DFT results

Crystal  Symmetry  Theory  Shortest distance between two atoms [Å]
Pt2STe  P21/m  PBEsol  2.304
ZrTiO4 (zirconium titanate)  C2/m  PBEsol  1.923
copper indium aluminum oxide Cu2InAlO4  C2/m  PBEsol  1.835
Fe-Co compound FeCo5  P2/m  PBEsol  2.437
NbO2 (niobium dioxide)  C2/m  PBE  1.787
hafnium titanium nitride Hf2TiN3  C2/m  PBEsol  2.126
Ni2Cu5  C2/m  PBE  2.513
OsRuAl4  C2/m  PBEsol  2.583
baddeleyite-type NNbO  -  PBE  1.989
HfTiO4 (hafnium titanate)  C2/m  PBE  1.871
ZrTa2C3  P21/m  PBEsol  2.218
Ag (elemental silver)  C2/m  PBE  2.909
scandium indium nitride ScInN2  C2/m  LDA  2.193
monoclinic sodium hydroxide  P21/m  r²SCAN  0.965
PtNiGeSi  P21/m  PBEsol  2.261
Ti3Ta2NbC6  C2/m  PBE  2.182